Within r2SCAN+U, VReF6 (R-3) is found to have a mass density of 5.32 g/cm^3.
Within r2SCAN, BaMn₂P₂ (I4/mmm) is found to have a mass density of 4.82 g/cm^3 and an energy of cohesion of 4.10 eV atom⁻¹.
Within r2SCAN+rVV10, Pb2InF7 (Cm) is found to have a magnetization M of 0.00 μB per atom.
AsMgRb (P2₁3) was studied in r2SCAN, where its magnetization M equals 0.00 μB per atom.
AgF₄Y (P3) was studied in r2SCAN, where its heat of formation equals -3.38 eV atom⁻¹.
CeAlGe (I41md) was studied in r2SCAN, where its volume equals 22.6 Å^3/atom.
CoFeO₅P (C2/c) was studied in HSE06, where its magnetization M equals 0.00 μB per atom.
Ba₂MnO₆Sn (R-3m) was studied in r2SCAN, where its volume equals 13.8 Å^3/atom.
Al₂MgS₄ (R3m) was studied in r2SCAN+rVV10, where its mass density equals 2.45 g/cm^3, its E_hull (compound itself excluded from the hull) equals 181 meV per atom and its energy of cohesion equals 4.32 eV atom⁻¹.
Within r2SCAN, Fe₂MnSb (Cmcm) is found to have a volume of 14.8 Å^3/atom.
Within r2SCAN, FeLi₂NiO₄ (I-4m2) is found to have a maximum on-site magnetic moment of 3.15 μ_B, a magnetization of 0.00 T, a Fermi-level spin polarization magnitude of 31 % and a magnetic energy difference ΔE = E_other − EFM (lowest-energy other order) of -39 meV per magnetic atom.
Within r2SCAN+D4, C₂H₄O₂Se (P-1) is found to have a magnetization M of 0.00 μB per atom.
AlC₂NaSi (P3m1) was studied in HSE06, where its computed Eg^dir equals 3.52 eV and its mass density equals 2.78 g/cm^3.
Within r2SCAN+rVV10, AlMn₃O₈Rb (R-3m) is found to have a volume of 14.4 Å^3/atom.
Within PBE, CrFeLi₂O₄ (P2/c) is found to have a maximum on-site magnetic moment of 3.65 μ_B, a magnetization of 0.00 T and a magnetic energy difference ΔE = E_other − EFM (lowest-energy other order) of -96 meV per magnetic atom.
LiCuO2 (P3m1) was studied in r2SCAN+rVV10, where its magnetization M equals 0.00 μB per atom.
Within r2SCAN+rVV10, Ba₃Bi₂Ca₃In (P-62m) (element: F) is found to have an average F binding energy at interstitial sites of 6.15 eV atom⁻¹, a volume increase of the F-filled structure relative to the unfilled host of 1.2 %, a fluorine uptake in atoms per formula unit of 1, an E_hull of the F-filled phase (that phase excluded from the hull) of 7 meV per atom and a mean binding energy of the F atoms taken up on filling of 6.15 eV.
Within r2SCAN+rVV10, PSe₃V (R-3) is found to have a maximum on-site magnetic moment of 2.33 μ_B, a magnetization of 0.00 T and a magnetic energy difference ΔE = E_other − EFM (lowest-energy other order) of -202 meV per magnetic atom.
Within r2SCAN, FeO₃Rb₃ (P2₁/m) is found to have a maximum on-site magnetic moment of 2.25 μ_B, a magnetization of 0.00 T and a magnetic energy difference ΔE = E_other − EFM (lowest-energy other order) of -1 meV per magnetic atom.
Within r2SCAN, TiMoSn4 (I4/mcm) is found to have a volume of 21.7 Å^3/atom.
quadruple perovskite Cu₃NdO₁₂Ru₄ was studied in r2SCAN, where its B0 equals 238 GPa.
Within r2SCAN, Cs2KAg3Sb2 (R-3m) is found to have a mass density of 4.95 g/cm^3, an E_hull (compound itself excluded from the hull) of 58 meV per atom and an energy of cohesion of 2.37 eV atom⁻¹.
ClGdSi (P-3m1) was studied in r2SCAN+rVV10, where its maximum on-site magnetic moment equals 7.03 μ_B, its magnetization equals 0.00 T, its Fermi-level spin polarization magnitude equals 0.0 % and its magnetic energy difference ΔE = E_other − EFM (lowest-energy other order) equals -21 meV per magnetic atom.
Within r2SCAN, Co₂LaPt₃ (Pmma) is found to have a volume of 17.5 Å^3/atom.
CrF₆Li₂ (P4₂/mnm) was studied in r2SCAN+rVV10, where its reaction energy for F₂ evolution equals 3.59 eV per molecule and its relative mass loss Δm/m0 for the first F₂ release step equals 10.6 %.
LiCaAs (P63/mmc) was studied in PBE, where its magnetization M equals 0.00 μB per atom.
Na3LaI6 (C2) was studied in r2SCAN+rVV10, where its mass density equals 4.13 g/cm^3, its E_hull (compound itself excluded from the hull) equals 33 meV per atom and its energy of cohesion equals 3.19 eV atom⁻¹.
Cl₄Cs (Pm-3m) was studied in r2SCAN, where its mass density equals 3.20 g/cm^3, its E_hull (compound itself excluded from the hull) equals 228 meV per atom, its energy of cohesion equals 1.97 eV atom⁻¹ and its D(EF) equals 0.27 per eV per atom.
O₃SeZn (Pnma) was studied in HSE06, where its computed E_gap equals 5.15 eV.
Within r2SCAN+U, Fe₂LaNdO₆ (Pmc2₁) is found to have a heat of formation of -2.83 eV atom⁻¹.
Within DD-r2SCANH with spin-orbit coupling, BaMg(CO3)2 (R-3c) is found to have a computed E_gap of 8.57 eV.
Mn₂O₁₂S₃ (Pbcn) was studied in r2SCAN+U, where its volume equals 12.6 Å^3/atom.